Computed values

According to r²SCAN, SrThN2 (R-3m) has a net magnetization of 0.0 μB/atom. At the r2SCAN+rVV10 level, ScHf(CN2)2N (P63/mmc) shows a net magnetization of 0.0 μB/atom. At the r²SCAN level, W<sub>2</sub>Ga (Cmcm) shows a net magnetization of 0.0 μB/atom. According to r2SCAN+rVV10, Cu<sub>2</sub>TiO<sub>3</sub>(SeO<sub>3</sub>) (C2/m) has a volume of 13 Å3/atom. At the r2SCAN+rVV10 level, RhNb2O7 (C2221) shows a density ρ of 5.84 g/cm³, a ΔE vs. competing phases of 63 meV atom⁻¹, a cohesive energy of the solid of 6.22 eV/atom and a total DOS at the Fermi energy of 0.09 per eV per atom. At the r²SCAN level, the (110) surface of Al2S3 (I-42d) shows a surface energy σ of 0.2 J m-2. At the PBEsol level, the (105) surface of LaFe2Si2 (I4/mmm) (no spin) shows a surface energy σ of 1.9 J m-2. At the r2SCAN+rVV10 level, GaSi<sub>2</sub>Sb (P6<sub>3</sub>mc) shows a net magnetization of 0.0 μB/atom. At the r²SCAN level, the (001) surface of Mn<sub>4</sub>CoGa (P4<sub>2</sub>/mmc) shows a surface energy σ of 1.6 J m-2. According to r2SCAN+U, MnVO<sub>3</sub>-I has a saturation magnetisation μ_0M_s of 0.00 T. According to r2SCAN+rVV10, Sb<sub>2</sub>SiS<sub>6</sub> (P-4) has a volume of 26 Å3/atom. According to r²SCAN, TaVS<sub>6</sub> (Pm) has a density ρ of 4.73 g/cm³, a ΔE vs. competing phases of 48 meV atom⁻¹, a cohesive energy of the solid of 4.63 eV/atom and a total DOS at the Fermi energy of 0.21 per eV per atom. At the r2SCAN+rVV10 level, Sc<sub>3</sub>TiPd<sub>4</sub>Sb<sub>4</sub> (P-43m) shows a G of 47 GPa and a Young's modulus (Y) of 125 GPa. According to r2SCAN+U, DyCrWO<sub>6</sub> (Pna2<sub>1</sub>) has a G of 101 GPa and a Young's modulus (Y) of 257 GPa. At the HSE06 level, orthorhombic LiO<sub>2</sub> shows a computed smallest direct band-gap energy E<sub>g</sub>,dir of 2.38 eV. At the r2SCAN+rVV10 level, W<sub>2</sub>S<sub>5</sub> (P1) shows a net magnetization of 0.0 μB/atom.